First-principles data

When monoclinic TiHfSe4 (P21, No. 4) is calculated with SevenNet-0+D3(BJ) (machine-learned potential), the shear modulus (Hill average) is 23.05 GPa, the Young's modulus (Hill average) is 61.19 GPa, the highest zone-centre vibration of the computed cell is 227.9 cm⁻¹, the energy of mixing from HfSe2 and TiSe2 in the P21/c structure is 11.13 meV/atom, the Poisson's ratio (Hill average) is 0.327 and the longitudinal speed of sound in a polycrystal is 3.543 km/s.